Simulation summary

- gas-phase dissociative ionization e⁻ + Cr(acac)3 → Cr(acac)2⁺ + acac + 2 e⁻, acac: acetylacetonato: B2GP-PLYP-D3(BJ)//ωB97X-D3(BJ) (remark: not checked against measurements) thermochemical threshold energy at 0 K 9.96 eV
- appearance of Co⁺ from gas-phase CoO under electron impact (co-products: O + 2 e⁻): B2GP-PLYP-D3(BJ)//ωB97X-D3(BJ) (remark: not checked against measurements; spin-contaminated) thermochemical threshold energy at 0 K 10.78 eV
- gas-phase dissociative electron attachment e⁻ + cyclopentanone → C5H7O (SMILES O=C1[CH]CCC1) + H⁻: ωB97M-V//ωB97X-D3(BJ) (remark: not checked against measurements) thermochemical threshold energy at 0 K 3.10 eV
- gas-phase dissociative electron attachment e⁻ + PhEt → Ph⁻ + C2H5, parent molecule: ethylbenzene: ωB97M-V//ωB97X-D3(BJ) (remark: not checked against measurements) thermochemical threshold energy at 0 K 3.22 eV
- gas-phase ion-pair dissociation e⁻ + HfCl4(CO) → HfCl3(CO)⁺ + Cl⁻ + e⁻: B2GP-PLYP-D3(BJ)//ωB97X-D3(BJ) (remark: not checked against measurements) thermochemical threshold energy at 0 K 8.29 eV
- gas-phase ion-pair dissociation e⁻ + CoF2(NH2) → CoF(NH2)⁺ + F⁻ + e⁻: ωB97M-V//ωB97X-D3(BJ) (remark: not checked against measurements; a ground state's spin is unsure) thermochemical threshold energy at 0 K 9.25 eV
- the gas-phase dissociative ionization e⁻ + CH2FCF3 → CF3CHF⁺ + H + 2 e⁻, parent molecule: 1,1,1,2-tetrafluoroethane: ωB97M-V//ωB97X-D3(BJ) thermochemical threshold energy at 0 K 13.85 eV
- gas-phase DI process e⁻ + (CH2SiH3)2 → 2e⁻ + SiH3CH2CH2⁺ + SiH3, parent molecule: 1,4-disilabutane: CCSD(T)//ωB97X-D3(BJ) (remark: not checked against measurements) thermochemical threshold energy at 0 K 10.52 eV
- reaction RuF3(NH2)(g) + e⁻ → RuF2(NH2)(g) + F⁻(g): ωB97M-V//ωB97X-D3(BJ) (remark: not checked against measurements; a ground state's spin is unsure) thermochemical threshold energy at 0 K 0.00 eV
- appearance of Ca⁺ from gas-phase CaF under electron impact (co-products: F + 2 e⁻): CCSD(T)//ωB97X-D3(BJ) (remark: not checked against measurements) thermochemical threshold energy at 0 K 11.56 eV
- gas-phase dissociative electron attachment e⁻ + BCl2(dmp) → BCl2⁻ + dmp, dmp: 3-dimethylaminopropyl: r²SCAN-D4//ωB97X-D3(BJ) (remark: not checked against measurements) thermochemical threshold energy at 0 K 3.85 eV
- gas-phase ion-pair formation e⁻ + Re(OMe) → Re⁺ + OCH3⁻ + e⁻: ωB97M-V//ωB97X-D3(BJ) (remark: not checked against measurements; unsure, as CCSD(T) disagrees) thermochemical threshold energy at 0 K 9.25 eV
- gas-phase dissociative electron attachment e⁻ + GaMe2(NSi2H6) → GaMe2⁻ + NSi2H6: CCSD(T)//ωB97X-D3(BJ) (remark: not checked against measurements) thermochemical threshold energy at 0 K 3.42 eV
- the gas-phase ion-pair formation e⁻ + Ga(OH2) → Ga⁻ + H2O⁺ + e⁻: CCSD(T)//ωB97X-D3(BJ) (remark: not checked against measurements; an atom's spin-orbit lowering may be too small) thermochemical threshold energy at 0 K 12.45 eV
- ZrCl4⁻ formation from gaseous ZrCl4(NH3) by electron-induced dipolar dissociation with loss of NH3⁺: r²SCAN-D4//ωB97X-D3(BJ) (remark: not checked against measurements) thermochemical threshold energy at 0 K 9.32 eV
- gas-phase dissociative electron attachment e⁻ + n-Si4H10 → SiH3SiHSiH2SiH3 + H⁻, parent molecule: tetrasilane: ωB97M-V//ωB97X-D3(BJ) (remark: not checked against measurements) thermochemical threshold energy at 0 K 2.90 eV
- gas-phase dissociative electron attachment e⁻ + AlBr3(OMe2) → AlBr3⁻ + Me2O: B2GP-PLYP-D3(BJ)//ωB97X-D3(BJ) (remark: not checked against measurements) thermochemical threshold energy at 0 K -0.12 eV
- the gas-phase dissociative ionization e⁻ + In(SiCl3)Cl2 → InCl2⁺ + SiCl3 + 2 e⁻: ωB97M-V//ωB97X-D3(BJ) (remark: not checked against measurements) thermochemical threshold energy at 0 K 10.66 eV
- gas-phase dissociative electron attachment e⁻ + ZnMe(OiPr) → Zn(OiPr) + CH3⁻: CCSD(T)//ωB97X-D3(BJ) (remark: not checked against measurements) thermochemical threshold energy at 0 K 3.23 eV
- dissociative attachment process e + SO(OH)2 → H + SO2(OH)⁻ in the gas phase, parent molecule: sulfurous acid: r²SCAN-D4//ωB97X-D3(BJ) (remark: not checked against measurements) thermochemical threshold energy at 0 K 0.43 eV
- gas-phase dissociative electron attachment e⁻ + Ni(CO)(CNMe) → Ni(CO) + CNMe⁻ (as loosely held pieces), CNMe: methyl isocyanide: PBE0-D3(BJ)//ωB97X-D3(BJ) (remark: not checked against measurements) thermochemical threshold energy at 0 K 2.44 eV
- gas-phase dissociative ionization e⁻ + IrCp(PF3) → IrCp⁺ + PF3 + 2 e⁻: ωB97M-V//ωB97X-D3(BJ) (remark: not checked against measurements; a ground state's spin is unsure) thermochemical threshold energy at 0 K 9.15 eV
- gas-phase ion-pair formation e⁻ + Sn(NEtMe)2 → Sn(NEtMe)⁻ + NEtMe⁺ (rearranged) + e⁻: B2GP-PLYP-D3(BJ)//ωB97X-D3(BJ) (remark: not checked against measurements) thermochemical threshold energy at 0 K 7.17 eV
- dissociative attachment process e + CrI2 → I + CrI⁻ in the gas phase: B2GP-PLYP-D3(BJ)//ωB97X-D3(BJ) (remark: not checked against measurements; a ground state's spin is unsure) thermochemical threshold energy at 0 K 1.10 eV